First-principles data

At the SG4 level, Hg₂Tl₄SeS in P2/m, No. 10 shows a B0 of 20 GPa.
At the r²SCAN level, Nb₆MnAl in Pm-3, No. 200 shows a B0 of 186 GPa.
According to PBEsol, CrTa₄NbGe₆ in P2/m, No. 10 has a B0 of 147 GPa.
According to r²SCAN, Ti5Si in Cmmm has a B0 of 128 GPa.
At the PBEsol level, Cu2ZnGeS2Te2 in C2 shows a B0 of 68 GPa.
According to PET-OMat-S (machine-learned potential), Cd₇STe₆ in I-4m2, No. 119 has a B0 of 36 GPa.
According to MACE-MPA-0 (machine-learned potential), Rb₂FeSe₂O₆ in R-3m, No. 166 (on the lattice of K2FeSe2O6) has a B0 of 62 GPa.
According to PET-OMat-S (machine-learned potential), TiTaCo2Al4 in Pmm2 has a B0 of 139 GPa.